DFT results

At the r²SCAN level, monoclinic CrMgP<sub>2</sub>O<sub>7</sub> (space group No. 5) shows a ΔE (1st peak − 1st inflection point) of 2.1 eV.
According to r²SCAN, cubic Mg<sub>2</sub>Ge<sub>3</sub>O<sub>8</sub> (space group No. 212) has a shear elastic modulus of 63 GPa and a Young's modulus E of 166.6 GPa.
At the TASK level, tetragonal ZnCdMg<sub>2</sub>Se<sub>4</sub> (space group No. 121) shows an excess of the minimum direct energy gap over E<sub>g</sub> (DFT, TASK functional) of 0.00 eV.
According to r2SCAN+rVV10, orthorhombic CeBa<sub>3</sub>Te<sub>7</sub> (space group No. 44) has a bulk modulus B of 33 GPa.